{"formula": "ThInTlCl6", "sg": "P-31c", "xc": "r²SCAN+rVV10 shifted to the HSE06 gap", "no(589 nm)": 1.91, "index of refraction along c at a wavelength of 589 nm": 1.83}